A surface Zr atom (bonded to 4 O and 2 F, and to Cl of the adsorbate; 0.9 Å below the adsorbate-free surface's top heavy atom) beside reacted SiMe3Cl (split into C3H9Si (on O) and Cl (on Zr)) on fluorinated (001)-oriented m-ZrO2 slab with 7.5 bridge-bonded F atoms per nm² (at a coverage of 0.93/nm²) was studied in r2SCAN on r2SCAN+rVV10 geometries (remark: other products may be lower), where its Zr Bader charge (ground state) equals 2.68 e and its final-state Bader charge of Zr, including the core-hole charge equals 2.70 e.